CaPbTi2O6 (P4/mmm) was studied in RPBE (remark: doubtful), where its hole mass (harmonic mean over directions) equals 1.488 m_e.
Within RPBE, Na6AsPO8 (P23) (remark: doubtful) is found to have a hole mass (harmonic mean over directions) of 5.017 m_e.
Within PBEsol, SnGeSi4 (Imm2) (remark: doubtful: the gap is so narrow that the bands may be inverted) is found to have a hole mass (harmonic mean over directions) of 0.152 m_e.
W4S7Se (Pm) (+1% uniaxial strain along [010]) was studied in rev-vdW-DF2, where its hole mass (harmonic mean over directions) equals 0.631 m_e.
matlockite-type SrFCl (+2.4% biaxial strain in the (001) plane) was studied in revPBE (remark: doubtful), where its hole mass (harmonic mean over directions) equals 1.615 m_e.
Within rev-vdW-DF2, WMo3Te8 (Imm2) (-2.4% biaxial strain in the (001) plane) is found to have a hole mass (harmonic mean over directions) of 1.465 m_e, an energy relative to the unstrained cell of 9.767 meV/atom and a mean in-plane stress, positive in tension of -2.670 GPa.
BaSrTi2O6 (P4mm) (-1.5% biaxial strain in the (001) plane) was studied in PBEsol (remark: doubtful), where its hole mass (harmonic mean over directions) equals 1.214 m_e.
Within PBEsol, In2GaAlN4 (P3m1) is found to have a hole mass (harmonic mean over directions) of 0.263 m_e.
BaSrO4 (I422) was studied in PBEsol+D3, where its hole mass (harmonic mean over directions) equals 1.201 m_e.
Within r²SCAN, HfTiSnSiO8 (I-4m2) (at 4 GPa) is found to have a hole mass (harmonic mean over directions) of 1.477 m_e.
wolframite-type ZnWO4 (+2% biaxial strain in the (100) plane, other dimensions held) was studied in PBE (remark: doubtful), where its hole mass (harmonic mean over directions) equals 2.391 m_e.
A freestanding sheet of Sn2Ge2Se5S3 was studied in LDA (remark: doubtful: the gap is so narrow that the bands may be inverted), where its hole mass (harmonic mean over directions) equals 0.341 m_e.
ScInN2 (P4/mmm) (+1.5% uniaxial strain along [001]) was studied in MS2, where its hole mass (harmonic mean over directions) equals 0.511 m_e, its energy relative to the unstrained cell equals 1.877 meV/atom and its uniaxial stress, positive in tension equals 3.558 GPa.
Cs2RbAsBr6 (Fm-3m) (+1.5% biaxial strain in the (001) plane) was studied in PBEsol, where its hole mass (harmonic mean over directions) equals 1.071 m_e, its energy relative to the unstrained cell equals 1.921 meV/atom and its mean in-plane stress, positive in tension equals 0.547 GPa.
Within PBE, InGaZnO4 (R3m) (-1% biaxial strain in the (0001) plane) is found to have a hole mass (harmonic mean over directions) of 1.105 m_e.
Pb2TiSnO6 (Fm-3m) was studied in PBE (remark: doubtful), where its hole mass (harmonic mean over directions) equals 1.530 m_e.
B3Sb2As (Imm2) (-0.75% biaxial strain in the (001) plane) was studied in TASK, where its hole mass (harmonic mean over directions) equals 0.186 m_e.
Within r²SCAN, Mg4As2S (P-6m2) is found to have a hole mass (harmonic mean over directions) of 0.540 m_e.
Al2SeS (Pmn21) was studied in PBEsol, where its hole mass (harmonic mean over directions) equals 0.800 m_e, its shear modulus (Hill average) equals 14.66 GPa, its Young's modulus (Hill average) equals 38.20 GPa, its Poisson's ratio (Hill average) equals 0.303 and its longitudinal speed of sound in a polycrystal equals 4.284 km/s.
Within PBEsol, Be5S4Se (I-4m2) is found to have a hole mass (harmonic mean over directions) of 0.458 m_e, a shear modulus (Hill average) of 63.23 GPa, a Young's modulus (Hill average) of 154.6 GPa, an elastic constant C11 of 188.1 GPa and an elastic constant C12 of 28.76 GPa.
Na3Li3Cl4I2 (P2/m) (-1.5% biaxial strain in the (100) plane) was studied in PBEsol, where its hole mass (harmonic mean over directions) equals 0.606 m_e, its energy relative to the unstrained cell equals 1.958 meV/atom and its mean in-plane stress, positive in tension equals -0.772 GPa.
Within PBE, MgCdW2O8 (P2) is found to have a hole mass (harmonic mean over directions) of 2.216 m_e.
Within PBEsol, a freestanding sheet of Mo2S3Se (-1.5% uniaxial strain along a shortest lattice vector) is found to have a hole mass (harmonic mean over directions) of 0.629 m_e, an energy relative to the unstrained cell of 2.922 meV/atom and a uniaxial stress, positive in tension of -2.054 N/m.
Hf2ZrTiO8 (P-42m) (+1.5% uniaxial strain along [100]) was studied in LDA (remark: doubtful), where its hole mass (harmonic mean over directions) equals 2.323 m_e.